First-principles data

Calculations on ordered Sr0.5Ca0.5Ga2 (No. 216) with optB88-vdW (remark: doubtful) yield an average DOS within approximately ±0.4 eV of the Fermi level of 0.551 states/eV per atom.

With DFT (PBEsol), we obtain for Al4N2PSb (Amm2) an average DOS within approximately ±0.4 eV of the Fermi level of 0.275 states/eV per atom.

Calculations on a neutral Hf self-interstitial in Hf3Ge (No. 1) (cell size N_atoms = 32) with DFT (PBEsol) yield an average DOS within approximately ±0.4 eV of the Fermi level of 0.780 states/eV per atom.

With vdW-DF, we obtain for IrCu2In3 (No. 12) an average DOS within approximately ±0.4 eV of the Fermi level of 0.326 states/eV per atom.

Calculations on Sr7Ag3 (No. 186) with DFT (PBEsol) yield an average DOS within approximately ±0.4 eV of the Fermi level of 0.860 states/eV per atom.

Calculations on a substitutional Pd impurity at the Au site in NaAuGe (No. 44) (1-in-8 replacement) with DFT (PBEsol) yield an average DOS within approximately ±0.4 eV of the Fermi level of 0.321 states/eV per atom.

With DFT (r2SCAN), we obtain for a neutral Se vacancy defect (site 4 of 4) in W2MoVSe8 (No. 25) (cell size N_atoms = 24) (remark: doubtful: the cells may be in different spin or electronic states, so their differences needn't come from the stated change) an average DOS within approximately ±0.4 eV of the Fermi level of 0.221 states/eV per atom.

With DFT (PBEsol), we obtain for Cr substituting for Ta in TaSi2 (P3112) (1 in 9) an average DOS within approximately ±0.4 eV of the Fermi level of 0.323 states/eV per atom.

Calculations on a neutral N vacancy defect (site 2 of 5) in ordered Hf0.6Zr0.2Ti0.2N (No. 160) (cell size N_atoms = 40) with DFT (PBEsol) yield an average DOS within approximately ±0.4 eV of the Fermi level of 0.337 states/eV per atom.

With DFT (PBEsol), we obtain for a substitutional Al impurity at the Pt site in YPtCuGa2 (No. 129) (1-in-6 replacement) (remark: doubtful: it relaxed to a cell whose proportions differ from the given one's by over 8%) an average DOS within approximately ±0.4 eV of the Fermi level of 0.474 states/eV per atom.

With DFT (r2SCAN), we obtain for a substitutional Cu impurity at the Pd site (next to 4 Co, 5 Ni and 3 Pd) in Co2Pd3Ni3 (No. 8) (1-in-9 replacement) an average DOS within approximately ±0.4 eV of the Fermi level of 0.997 states/eV per atom, a near-E_F spin polarization of -70.63 %, a total spin magnetic moment of the cell of 20.96 μ_B and a maximum spin magnetic moment on a single atom of 2.126 μ_B.

With DFT-LDA, we obtain for a neutral Y vacancy in YPt5As (P4/mmm) (28-atom cell) an average DOS within approximately ±0.4 eV of the Fermi level of 0.379 states/eV per atom.

Calculations on a substitutional Ge impurity at the Ta site in Ta2Co (No. 140) (1-in-16 replacement) with DFT (r2SCAN) yield an average DOS within approximately ±0.4 eV of the Fermi level of 0.865 states/eV per atom.

Calculations on Sc2NbB6 (No. 191) with r²SCAN+rVV10 yield an average DOS within approximately ±0.4 eV of the Fermi level of 0.171 states/eV per atom.

With hybrid DFT (HSE06), we obtain for Mo3Al2C (P4132) an average DOS within approximately ±0.4 eV of the Fermi level of 0.490 states/eV per atom.

With DFT (PBEsol), we obtain for Pb substituting for Sb in CdSb2 (P-3m1) (1 in 18) an average DOS within approximately ±0.4 eV of the Fermi level of 0.442 states/eV per atom.